Calculated properties

## bare monoclinic ZrO2(-111), Br atom (bonded to H, and to Zr of the surface) of intact adsorbed HBr, coverage 0.75 per nm²
r2SCAN on r2SCAN+rVV10 geometries results
remark: at best metastable, as a reacted form is lower
Bader charge of Br (ground state): -0.13 e
Bader charge of Br (with the core hole, counting its charge): 0.41 e
adsorbate's gain of Bader electrons with the core hole (which overstates the charge transfer): 0.14

## substitutional vanadium at the Sn site in free-standing monolayer 1T-SnS₂
dielectric-dependent range-separated hybrid r2SCAN results
remark: such values missed their lab check
transition level above valence band (+1/0): 1.43 eV
transition level below conduction band (+1/0): 2.15 eV
transition level relative to the vacuum level (+1/0): -6.59 eV
transition level above valence band (0/-1): 1.66 eV
transition level below conduction band (0/-1): 1.93 eV
transition level relative to the vacuum level (0/-1): -6.37 eV

## SiHCl₃ adsorbed on a bare MgO(100) slab, coverage 0.71 × 10¹⁴ cm⁻², molecular state
HSE06-D3//r2SCAN+rVV10 results
remark: not checked against measurements; a bond of the surface opens
adsorption energy (negative if bound): -1.87 eV

## non-crystalline Al₂O₃ carrying 7.2 OH per nm² of surface, F atom (in F5W; bonded to W; accepting 2 H bonds from O; one of 4 alike) of the adsorbed product of the step O-H* + WF6 → O-WF5* + HF, θ = 0.90 nm⁻²
r2SCAN ΔSCF on r2SCAN+rVV10 geometries results
remark: its lab check passed, but had no case like this; one small patch, and a learned potential made the glass; the surface is metastable, as it has a lower form; the product may have lower forms
core-level F 1s binding energy (from the vacuum level of the adsorbate-free surface, calibrated to one measured line): 690.97 eV

## amorphous indium zinc oxide with an atomic In:Zn ratio of 5:1, In atom (bonded to 6 O; 2.88 Å from the defect) at interstitial H (charge +1; as a hydroxyl; nearest metals In at 2.6 Å, In at 2.8 Å, In at 2.9 Å, In at 2.9 Å and In at 3.1 Å)
DFT-r2SCAN results
remark: not checked against measurements; a learned potential made the glass; without the cell's charged background, about 0.2 eV higher per unit of positive charge; with the core hole its sign may differ
initial-state In 1s binding-energy shift (relative to its element's mean in the defect-free film): 0.70 eV
initial-state In 1s binding-energy shift (relative to the same atom without the defect): 0.27 eV

## A-La₂O₃, nitrogen substituting for oxygen, spin magnetic moments of 0 and 1 μB in charge states +5 and +4, respectively
DFT-HSE06 results
remark: an unsure charge correction; from an extrapolated curve; such barriers missed their lab check, and real ones can be far lower
classical capture barrier from the configuration-coordinate curves (electron capture at charge +5): 1.37 eV

## InAlP2 in P-4m2, La on Al's site
DFT-HSE06 results
only stable charge: 0.00 e

## beta-Ga₂O₃ in C2/m, pair made of a gallium monovacancy and zirconium substituting for gallium, at Ga sites with 4 O neighbors (average 1.84 Å) and 4 O neighbors (average 1.84 Å), spin moment 2 μB in the 0 charge state and 1 μB in the -1 charge state
HISS results
remark: it has rearranged away from the named sites; one charge is never the lowest (negative U); such values missed their lab check
relaxation energy (charge 0, from the geometry of charge -1): 1.44 eV
Huang Rhys factor (charge 0, from the geometry of charge -1): 37
effective phonon energy (charge 0, along the 0/-1 configuration coordinate): 34 meV
relaxation energy (charge -1, from the geometry of charge 0): 1.45 eV
Huang Rhys factor (charge -1, from the geometry of charge 0): 35
effective phonon energy (charge -1, along the 0/-1 configuration coordinate): 37 meV

## amorphous In-Ga-Zn-O (In:Ga:Zn = 1:1:4), metal atom (of those within 4 Å) whose 1s level changes most at interstitial H (charge +1)
r2SCAN ΔSCF results
remark: not checked against measurements; a learned potential made the glass; some sites include a lasting rearrangement of the glass
scatter (1σ) of the core-level Ga 2p binding-energy shift (over 4 sites where that is Ga): 0.23 eV
scatter (1σ) of the core-level Zn 2p binding-energy shift (over 14 sites where that is Zn): 0.37 eV

## MoP in P6̄m2, platinum diffusing by the vacancy mechanism, at a P lattice site with a paired P vacancy, rich limits bounded by the pure elements or by spontaneously forming vacancies, no competing compounds included
RPBE on r2SCAN geometries results
remark: the same calculation in r2SCAN missed its lab check; diffusion in real samples may be far faster
activation energy of diffusion with equilibrium vacancies (Mo-rich): 2.99 eV
activation energy of diffusion with equilibrium vacancies (P-rich): 4.25 eV

## hydroxylated (101) face of α-cristobalite SiO₂ with 4.9 OH nm⁻² present as single silanols, band of the bend of OH bonded to Si (the highest in wavenumber of 3 such; one mode per cell) at the reacting site before the step Mg-O-H* + HfCl4 → Mg-O-HfCl3* + HCl (earlier: MgCp2 binds at O-H and loses Cp as CpH, then H2O replaces the grafted group's Cp with OH, releasing CpH), in-plane cell area of 1.6 nm²
r2SCAN+rVV10 results
remark: not checked against measurements; other bonds also changed, which the equation doesn't show
infrared intensity (per cell, field normal to the surface): 30 km/mol

## thermal ALD of W on W(110) from W(CO)6, then (CH3)2NNH2, doses: 10 Pa for 2 s then 100 Pa for 10 s, with 5 s purges
a mean-field microkinetic model on r2SCAN+rVV10//rev-vdW-DF2 (worse than guessing on published processes) results
remark: this model missed its lab check; the model has no sink for the precursor's carbon, so any that stays limits growth; saturation is unsure, as dense layers rebuild the surface; no growth of W, with solid C favoured; that may be false, as this functional puts deposition too far uphill
net W growth per cycle (100 °C): 0.00 atoms/nm²
net W growth per cycle (200 °C): 0.00 atoms/nm²
net W growth per cycle (300 °C): 0.00 atoms/nm²
net W growth per cycle (400 °C): 0.00 atoms/nm²

## zinc-blende AlSb, germanium substituting for aluminum, charge state -1, off-site Ge (interstitial–vacancy-like), free-carrier scattering neglected, defect concentration 1×10²⁰ cm⁻³
r2SCAN + T-matrix and Boltzmann transport results
remark: this method missed its lab check on dopants that give free carriers; the defect's scattering is probably a little low
lattice thermal conductivity at 300 K (with only the defect's force-constant change): 18.5 W/(m K)

## Ta₂O₅ (amorphous), reaction Ta-O + H2S → Ta-SH + H-O of one molecule with one Ta-O bond, minimum encountered when sampling such bonds
rev-vdW-DF2 on r2SCAN+rVV10 geometries results
remark: the same calculation in r2SCAN+rVV10 missed its lab check on reaction energies; a learned potential made the glass; the search is unsure in glasses with a metal; the attacked bond doesn't fully break
reaction energy (from the free gas and the empty glass, negative if favourable): 0.01 eV

## polar orthorhombic (Pca21) Hf0.5Zr0.5O2 with Y on 9.38% of the cation sites and V on 9.38% of the cation sites, stress-free, one quasi-random Hf13Zr13Y3V3O64 cell, uniform polarization reversal through the tetragonal structure
DFT (LDA) results
remark: not checked against measurements; the polar phase is strongly distorted
switching barrier: 25.1 meV per formula unit
energy of the reversed state relative to the start, with the dopants left in place: 10.1 meV per formula unit
spontaneous polarization (half the charge switched along c): 45.1 μC/cm²

## amorphous gallium zinc oxide with an atomic Ga:Zn ratio of 2:1, O atom (neighbours Ga at 1.82 Å (which has 4 O), Ga at 1.97 Å (5 O), Ga at 2.11 Å (5 O), Ga at 2.24 Å (5 O)), melt-quench model no. 5, without defects, 1 eV smearing, energy calibration from the experimental ZnO peak position
LAK with a full core hole on r2SCAN geometries results
remark: not checked against measurements; a learned potential made the glass
peak cross-section of the O K-edge absorption (1st of 3 peaks): 0.91 Mb
peak cross-section of the O K-edge absorption (2nd of 3 peaks): 1.01 Mb
peak cross-section of the O K-edge absorption (3rd of 3 peaks): 0.31 Mb

## zinc-blende SiGe, gold substituting for silicon, an ordered alloy, charge 0, spin 1/2, about Cs symmetry, nucleus: Si with 4 Ge at 2.40 to 2.42 Å, 4.5 Å from the atom with the most spin, mean of 2 alike
DFT-HSE06 results
remark: not the lowest state that a search found; the ground state is unsure; sensitive to the k-mesh; the isotropic part lacks core polarization
isotropic ²⁹Si hyperfine coupling a: -11.1 MHz
axial ²⁹Si hyperfine coupling b (A∥ = a + 2b): -1.95 MHz

## ligand swap between SiH[N(CH₃)₂]3 and BH₃ in the gas phase, forming SiH₂[N(CH₃)₂]2 + BH₂N(CH₃)₂
PW6B95-D3(BJ)//ωB97X-D3(BJ) results
remark: not checked against measurements
reaction enthalpy at 298 K: -103.3 kJ/mol

## In and Y co-doped wurtzite AlN (4.17% and 4.17% of cation sites, respectively), stress-free, single Al₄₄In₂Y₂N₄₈ special quasirandom structure, collective polarization reversal through the hexagonal-BN-like intermediate
HSE06 on r2SCAN+rVV10 geometries results
calculated band gap (at the transition state): 4.0 eV

## β-Si₃N₄(0001) with a mixed termination of 6.0 NH₂ nm⁻² and 6.0 NH nm⁻², etch step (*N)2(*NH)Sn(NH2) + HF(g) → (*N)2(*NH)SnF + NH3(g) (HF replacing NH2; Sn in place of the reacting Si atom), simulation cell of 1.50 nm²
HSE06-D3(BJ)//r2SCAN+rVV10 with a CCSD(T) cluster correction results
remark: r2SCAN+rVV10 missed its lab check on barriers
activation barrier (from the adsorbed state): 0.36 eV
transition-state energy (relative to the separated reactants): -0.34 eV
reverse barrier (from the adsorbed products): 0.40 eV

## AlCo in Pm3̄m, pulled along [111] under a steady isostatic pressure of 8 GPa, otherwise free to deform, stress and strain zeroed after pressurization
RPBE results
true tensile stress (at 30% tensile strain): 30.8 GPa
true tensile stress (at 32.5% tensile strain): 30.2 GPa

## amorphous In-Ga-Zn oxide (In:Ga:Zn = 1:3:2), H that isn't a hydroxyl's at an O vacancy holding one H (charge 0; with one electron trapped on metals)
DFT-r2SCAN results
remark: not checked against measurements; a learned potential made the glass; such forms are almost never the stable ones; some sites may ionize in a larger cell; some sites have a separate and much higher structure than the next lower charge's
isotropic ¹H hyperfine coupling (mean over 23 sites): 66 MHz
isotropic ¹H hyperfine coupling (lowest of 23 sites): 1.0 MHz
isotropic ¹H hyperfine coupling (highest of 23 sites): 234 MHz
scatter (1σ) of the isotropic ¹H hyperfine coupling (over 23 sites): 70 MHz
isotropic ¹H hyperfine coupling (mean over the 6 sites where it's bonded to 2 Ga): 44 MHz

## the gas-phase ligand exchange GaF3 + GeH4 → GaHF2 + GeH3F
PBE0-D3(BJ)//ωB97X-D3(BJ) results
remark: not checked against measurements
activation enthalpy at 298 K (from separated reactants, singlet path): 20.5 kJ/mol

## amorphous In-Ga-Zn-O (In:Ga:Zn = 4:1:1), In atom (neighbours O at 2.03, 2.08, 2.09 and 2.10 Å; nearest metal In at 3.13 Å; 2.41 Å from the defect) at an O vacancy (charge +2; the missing O was bonded to 4 In; nearest metals In at 2.2 Å, In at 2.4 Å, In at 2.5 Å, In at 2.7 Å and In at 3.6 Å)
LAK on r2SCAN geometries results
remark: such values missed their lab check, which had only other elements; a learned potential made the glass
quadrupole coupling C_Q of ¹¹⁵In: -197 MHz
field-gradient asymmetry η: 0.66